Computed values

tetragonal W<sub>2</sub>Ti(001) surface in #139, film thickness 4.7 Å by r²SCAN → work function 3.66 eV
orthogersdorffite (nickel arsenide sulfide), (010)-oriented surface, film thickness 11.2 Å by r²SCAN (remark: doubtful: a label or description may not fit the structure that was computed) → work function 5.00 eV
hexagonal Zn<sub>2</sub>Sr(10-11) surface in #191, film thickness 14.2 Å by MVS → work function 2.58 eV
tetragonal Cu<sub>5</sub>AgPt<sub>4</sub>(101) surface in #123, film thickness 5.4 Å by HISS → work function 4.85 eV
HgI<sub>2</sub> (mercury diiodide), neutral missing I atom (V<sub>I</sub>) (site 1 of 3) in a sheet, calculated in a cell of 24 atoms by r²SCAN (remark: doubtful) → work function 4.37 eV
Co2PtAl3, (110) film, about 8 Å thick (on the ordered crystal's own axes), with Si for the outermost Al by r²SCAN (remark: doubtful) → work function 4.93 eV
tetragonal InAu<sub>4</sub>Sc<sub>5</sub>(101) surface in #123, film thickness 9.9 Å by PBEsol → work function 3.82 eV
Sr2Ag2In, (101) film, about 9 Å thick (on the ordered crystal's own axes), with Ca for the outermost Sr by PBEsol → work function 2.98 eV
orthorhombic PbO<sub>2</sub> (plumbic oxide) in #62, (100)-oriented surface, film thickness 16.3 Å by PBEsol → work function 6.96 eV
monoclinic NiTa<sub>2</sub>Ge(010) surface in #11, film thickness 7.2 Å by PBEsol → work function 4.39 eV
Zr2MoB6 in P6/mmm, (10-10) surface, 13.9 Å film by r²SCAN → work function 4.12 eV
triclinic NbZr<sub>3</sub>Hf(010) surface in #2, film thickness 7.0 Å by r2SCAN+SOC → work function 3.75 eV
tetragonal In<sub>5</sub>YCa<sub>4</sub>(110) surface in #123, film thickness 10.7 Å by r²SCAN → work function 3.36 eV
cubic Nb<sub>4</sub>SbSe<sub>8</sub>(001) surface in #216, film thickness 10.6 Å by PBEsol → work function 4.70 eV
tetragonal SnInAu<sub>2</sub>Ba(110) surface in #129, film thickness 9.8 Å by TASK (remark: doubtful) → work function 3.27 eV
RhPtNiGa in F-43m, (110) surface, 8.4 Å film by HSE06 (remark: doubtful) → work function 4.71 eV
monoclinic RhAsP(110) surface in #14, film thickness 8.0 Å by LAK → work function 4.69 eV
CoTeI, neutral missing I atom (V<sub>I</sub>) in a sheet, calculated in a cell of 36 atoms by WC → work function 4.79 eV
TaS<sub>2</sub> (tantalum disulphide), substitutional As impurity at the S site (As<sub>S</sub>) in a sheet, 12.5% As substitution by MS2 (remark: doubtful: the cells may differ in a second way, such as a distortion that only some of them made, so their differences needn't come from the stated change) → work function 6.02 eV
GaRuMg, slab cut parallel to the (110) plane, ca. 14 Å thick by PBEsol → work function 4.25 eV
GeSbTe<sub>3</sub>, substitutional S impurity at the Te site (S<sub>Te</sub>) (next to 1 Ge and 2 Sb) in a sheet, 16.7% S substitution by r²SCAN (remark: doubtful) → work function 5.31 eV
Zr<sub>2</sub>ScMg, slab cut parallel to the (110) plane, t ≈ 9 Å, outermost Mg atoms replaced with Zn by HISS+SOC → work function 3.26 eV
hexagonal Sn<sub>2</sub>Ga<sub>3</sub>PtY<sub>3</sub>(10-10) surface in #189, film thickness 12.5 Å by r²SCAN → work function 3.46 eV
tetragonal Cu<sub>3</sub>Ag(110) surface in #123, film thickness 9.5 Å by PBEsol → work function 4.58 eV
hexagonal WCa<sub>3</sub>N<sub>3</sub>(0001) surface in #176, film thickness 7.5 Å by N12 → work function 2.40 eV
MoCu4 in I4/mmm, (110) surface, 5.4 Å film by SG4 → work function 4.39 eV
tetragonal ordered RhIn<sub>0.2</sub>Al<sub>0.8</sub>(101) surface in #123, film thickness 8.7 Å by optB86b-vdW → work function 4.09 eV
monoclinic HgIn<sub>4</sub>Te<sub>3</sub>(110) surface in #13, film thickness 11.1 Å by PBEsol → work function 4.45 eV
hexagonal Zn<sub>6</sub>Au<sub>3</sub>Ca<sub>2</sub>(10-10) surface in #189, film thickness 19.8 Å by HSE06 → work function 3.69 eV
HfNa<sub>2</sub>I<sub>6</sub>, neutral missing Na atom (V<sub>Na</sub>) in a sheet, calculated in a cell of 36 atoms by PBEsol → work function 6.44 eV
tetragonal V<sub>3</sub>Si<sub>2</sub>(100) surface in #127, film thickness 9.5 Å by r²SCAN → work function 4.51 eV
HfCoAl in P-62m, (10-10) surface, 5.9 Å film by r2SCAN+rVV10 → work function 3.71 eV